First-principles data

crystal	case	functional	r(Fe-N) [Å]
gaseous Fe(NO)⁺	triplet, cation of: nitrosyliron	ωB97X-D3(BJ)	1.711